Computed values

Task: estimate the DFT-HSE06 result for a Ga dangling bond (backed by two As and one O) with Ge in place of the Ga near the interface of Al2O3 on Ga-terminated GaAs(001) (0.7 Å below interface 1 on the GaAs side, top Al2O3/cation-terminated GaAs(001) interface) (remark: one site in one model).
Answer: net spin magnetic moment in charge state 0 0.00 μ_B, nearest-neighbor distance of the Ge atom, to O, charge state 0 1.972 Å and IAO atomic charge of Ge for the defect in charge state 0 0.38 e

Q: What does r²SCAN+rVV10 give for the Ta_n cluster (n = 4) on silylated α-cristobalite SiO2(101) (OSiMe3 coverage 2.4 nm⁻², OH coverage 2.4 nm⁻²) (most stable 3D or vertical isomer) (remark: may include a change of the surface itself; an atom lies within the surface)?
A: The shortest Ta-Ta distance in the cluster is 2.51 Å, the d_min to surface H is 2.26 Å, the sum of the Bader charges of the cluster atoms is 0.53 e, the Hirshfeld net spin population N↑ − N↓ of the cluster is 0.0 μ_B and the adhesion energy relative to the free cluster frozen in its supported geometry (positive = bound) is 1.87 eV.